First-principles data

According to r2SCAN meta-GGA, Ba4In3Ga3Si2 [Imm2] has an average bond length from In to its 3 closest atoms of 2.656 Å.